{"formula": "rhombohedral Zn2HgMgS4 (11-20)", "sg": "R3m", "case": "7.8 Å thick film", "xc": "PBEsol", "VBM depth below vacuum [eV]": 5.88}
{"formula": "monoclinic YO2 (0 1 0)", "sg": "C2/m", "case": "5.6 Å thick film", "xc": "HSE06", "VBM depth below vacuum [eV]": 4.61}
{"formula": "orthorhombic Ba2SeTe (0 1 0)", "sg": "Pmmn", "case": "16.9 Å thick film", "xc": "SCAN+rVV10", "VBM depth below vacuum [eV]": 4.38}
{"formula": "BaCuMnSe3", "sg": "Cmcm", "case": "(110) surface, 3.8 Å film", "xc": "r²SCAN+rVV10", "VBM depth below vacuum [eV]": 4.63}
{"formula": "Rb2NaZrOF5", "sg": "I4mm", "case": "(100) surface, 9.2 Å film", "xc": "r2SCAN", "VBM depth below vacuum [eV]": 6.54}
{"formula": "rhombohedral SrLi4As2 (11-20)", "sg": "R-3m", "case": "6.6 Å thick film", "xc": "HISS", "VBM depth below vacuum [eV]": 4.28}
{"formula": "orthorhombic chromium antimony trisulfide (CrSbS3)", "sg": "Pnma", "case": "(0 0 1) facet, 18.8 Å thick film", "xc": "HSE12", "VBM depth below vacuum [eV]": 5.99}
{"formula": "Ge2Si7C", "sg": "R3m", "case": "(11-20) surface, 3.7 Å film", "xc": "HSE06", "remark": "doubtful", "VBM depth below vacuum [eV]": 5.00}
{"formula": "monoclinic SnPbSTe (0 1 0)", "sg": "Cm", "case": "10.7 Å thick film", "xc": "LDA", "VBM depth below vacuum [eV]": 4.69}
{"formula": "monoclinic SnIn2Br2I2 (0 1 0)", "sg": "C2/m", "case": "10.8 Å thick film", "xc": "PBEsol", "VBM depth below vacuum [eV]": 4.90}
{"formula": "SnZrS4", "case": "freestanding sheet", "xc": "r2SCAN", "VBM depth below vacuum [eV]": 6.94}
{"formula": "cadmium oxide (CdO)", "case": "film with its surfaces parallel to the (110) planes, t ≈ 11 Å, outermost Cd atoms replaced with Zn", "xc": "r2SCAN", "VBM depth below vacuum [eV]": 5.92}